Calculated properties

| Formula | Space group | Case | Functional | Remark | Result | expt. |
|---|---|---|---|---|---|---|
| Ge5S2SeTe2 | I4mm | - | HSE06 | - | reflectance (589 nm) 62.44 %; index of refraction at 589 nm 4.487; extinction coefficient at 589 nm 4.205; index of refraction at 193 nm 1.163; extinction coefficient at 193 nm 2.179 | - |
| TaNi6Cd | P4/mmm | -3% biaxial strain in the (001) plane | BEEF-vdW | - | reflectance (589 nm) 60.51 %; index of refraction at 589 nm 2.994; extinction coefficient at 589 nm 3.791; index of refraction at 193 nm 1.250; extinction coefficient at 193 nm 1.942 | - |
| Ti2Co4ZnAl | P4/mmm | - | r2SCAN | - | reflectance (589 nm) 52.04 %; index of refraction at 589 nm 4.644; extinction coefficient at 589 nm 2.622; index of refraction at 193 nm 1.403; extinction coefficient at 193 nm 1.920 | - |
| Co4Pt5Ni | P4/mmm | at 1.5 GPa | PBEsol | - | reflectance (589 nm) 70.88 %; index of refraction at 589 nm 2.760; extinction coefficient at 589 nm 4.876; index of refraction at 193 nm 1.280; extinction coefficient at 193 nm 1.576 | - |
| MgTaCo2 | Fm-3m | on the lattice of MgTaIr2 | N12 | - | reflectance (589 nm) 54.90 %; index of refraction at 589 nm 3.901; extinction coefficient at 589 nm 3.253; index of refraction at 193 nm 1.170; extinction coefficient at 193 nm 1.776 | - |
| PdPtCu2O4 | P2/m | -2% uniaxial strain along [001] | PBEsol | - | reflectance (589 nm) 66.04 %; index of refraction at 589 nm 1.195; extinction coefficient at 589 nm 3.043; index of refraction at 193 nm 1.038; extinction coefficient at 193 nm 1.222 | - |
| NbMo2CrN4 | P3m1 | on the lattice of HfMo2CrN4 | r2SCAN | - | reflectance (589 nm) 59.08 %; index of refraction at 589 nm 2.628; extinction coefficient at 589 nm 3.539; index of refraction at 193 nm 2.333; extinction coefficient at 193 nm 1.669 | - |
| body-centered tetragonal In | - | - | r2SCAN | - | reflectance (589 nm) 88.67 %; index of refraction at 589 nm 1.177; extinction coefficient at 589 nm 6.066; index of refraction at 193 nm 0.119; extinction coefficient at 193 nm 1.829 | refractive index 2.31 (at 1560 nm, 298 K) |
| FeGe2 | I4/mcm | -0.75% uniaxial strain along [001] | PBEsol | - | reflectance (589 nm) 49.90 %; index of refraction at 589 nm 3.797; extinction coefficient at 589 nm 2.703; index of refraction at 193 nm 1.207; extinction coefficient at 193 nm 3.091 | - |
| PtNi8 | I4/mmm | - | PBEsol | - | reflectance (589 nm) 70.39 %; index of refraction at 589 nm 2.281; extinction coefficient at 589 nm 4.478; index of refraction at 193 nm 1.262; extinction coefficient at 193 nm 1.988 | - |
| Ru3CuAl4 | Pmmm | - | r2SCAN | - | reflectance (589 nm) 50.77 %; index of refraction at 589 nm 3.130; extinction coefficient at 589 nm 2.894; index of refraction at 193 nm 2.458; extinction coefficient at 193 nm 1.603 | - |
| Zr2Ta3Cr | R-3m | +1.2% uniaxial strain along [1-100] | WC | - | reflectance (589 nm) 62.17 %; index of refraction at 589 nm 3.953; extinction coefficient at 589 nm 4.156; index of refraction at 193 nm 1.271; extinction coefficient at 193 nm 2.661 | - |
| La6IrO12 | R-3 | +3% biaxial strain in the (0001) plane | r2SCAN | doubtful: two programs disagree under PBEsol | reflectance (589 nm) 22.57 %; extinction coefficient at 589 nm 0.850 | - |
| Ta3C | Cmcm | on the lattice of V3C | PBEsol | - | reflectance (589 nm) 56.29 %; index of refraction at 589 nm 3.592; extinction coefficient at 589 nm 3.433; index of refraction at 193 nm 2.301; extinction coefficient at 193 nm 2.376 | - |
| HfSe3 | P21/m | -2% biaxial strain in the (001) plane | rev-vdW-DF2 | - | reflectance (589 nm) 33.55 %; index of refraction at 589 nm 2.876; extinction coefficient at 589 nm 1.513; index of refraction at 193 nm 1.858; extinction coefficient at 193 nm 2.224 | - |
| CuNbSe3 | R-3 | - | PBEsol | - | reflectance (589 nm) 45.95 %; extinction coefficient at 589 nm 2.477; index of refraction at 193 nm 1.928; extinction coefficient at 193 nm 1.802 | - |
| ThRhAs | P-42m | - | PBEsol | - | reflectance (589 nm) 50.22 %; index of refraction at 589 nm 3.949; extinction coefficient at 589 nm 2.690; index of refraction at 193 nm 1.410; extinction coefficient at 193 nm 2.619 | - |
| Y2CoNi4Si3 | P-4m2 | +2% uniaxial strain along [100] | PBEsol | - | reflectance (589 nm) 54.96 %; index of refraction at 589 nm 2.371; extinction coefficient at 589 nm 3.113; index of refraction at 193 nm 1.915; extinction coefficient at 193 nm 1.949 | - |
| Mg2Au10AlGa | P-4m2 | - | PBEsol | - | reflectance (589 nm) 67.47 %; index of refraction at 589 nm 1.613; extinction coefficient at 589 nm 3.607; index of refraction at 193 nm 1.312; extinction coefficient at 193 nm 1.518 | - |
| Ti4FeRh | P4/mmm | - | OFR2 | - | reflectance (589 nm) 62.36 %; index of refraction at 589 nm 3.881; extinction coefficient at 589 nm 4.174; index of refraction at 193 nm 0.819; extinction coefficient at 193 nm 2.386 | - |
| Rh3Tl4 | R-3m | - | r2SCAN | - | reflectance (589 nm) 50.33 %; index of refraction at 589 nm 2.956; extinction coefficient at 589 nm 2.855; index of refraction at 193 nm 1.138; extinction coefficient at 193 nm 1.989 | - |
| CoPdAs | F-43m | - | TASK | - | reflectance (589 nm) 43.63 %; index of refraction at 589 nm 2.305; extinction coefficient at 589 nm 2.331; index of refraction at 193 nm 1.577; extinction coefficient at 193 nm 1.419 | - |
| TaNbRh6 | P4/mmm | -4.5% biaxial strain in the (001) plane, other dimensions held | PBEsol | - | reflectance (589 nm) 60.76 %; index of refraction at 589 nm 4.845; extinction coefficient at 589 nm 3.902; index of refraction at 193 nm 0.842; extinction coefficient at 193 nm 2.475 | - |
| Hf4AlC2As | P-6m2 | - | PBEsol | - | reflectance (589 nm) 45.04 %; index of refraction at 589 nm 2.949; extinction coefficient at 589 nm 2.422; index of refraction at 193 nm 2.019; extinction coefficient at 193 nm 2.054 | - |
| LiFePb2O6 | I4/m | - | PBEsol | - | reflectance (589 nm) 36.05 %; index of refraction at 589 nm 2.237; extinction coefficient at 589 nm 1.874; index of refraction at 193 nm 1.601; extinction coefficient at 193 nm 1.612 | - |
| Hf2MoSiC4 | P3m1 | - | PBEsol | - | reflectance (589 nm) 37.15 %; index of refraction at 589 nm 3.513; extinction coefficient at 589 nm 1.411; index of refraction at 193 nm 1.909; extinction coefficient at 193 nm 2.294 | - |
| Mn4GaC2As | P-6m2 | - | r2SCAN | - | reflectance (589 nm) 52.87 %; index of refraction at 589 nm 3.541; index of refraction at 193 nm 1.464; extinction coefficient at 193 nm 2.565 | - |
| CaTiPb2O6 | F-43m | - | HSE06+BSE | - | reflectance (589 nm) 18.72 %; index of refraction at 589 nm 2.525 | - |
| Lu3NiAl3Ge2 | P-62m | on the lattice of Y3NiAl3Ge2 | r2SCAN | - | reflectance (589 nm) 48.62 %; index of refraction at 589 nm 3.706; extinction coefficient at 589 nm 2.590; index of refraction at 193 nm 1.076; extinction coefficient at 193 nm 2.157 | - |
| Lu3ScSb4 | Pm-3m | - | r2SCAN | - | reflectance (589 nm) 41.07 %; index of refraction at 193 nm 1.429; extinction coefficient at 193 nm 2.001 | - |
| As2Ir2O7 | Fd-3m | - | r2SCAN | - | reflectance (589 nm) 18.01 %; extinction coefficient at 589 nm 0.970; index of refraction at 193 nm 1.918 | - |
| Ga3Al5N7As | P3m1 | - | PBEsol | - | reflectance (589 nm) 13.61 %; index of refraction at 589 nm 1.918; extinction coefficient at 589 nm 0.605; index of refraction at 193 nm 2.430; extinction coefficient at 193 nm 1.294 | - |